{"formula": "amorphous SiO2 with 4.1 Si-CH3 per nm²", "case": "one impact of a neutral 15 eV Ar atom, incident along the normal, aimed at a point 0.1 Å from the highest Si atom, on a line that passes 1.28 Å from H 1.7 Å above the top and 1.40 Å from C 0.8 Å above the top, slab at 0 K", "xc": "r2SCAN molecular dynamics", "remark": "not checked against measurements; a longer run might end differently; one trajectory, not a mean; a learned potential made the glass", "number of substrate bonds left broken": 0.00}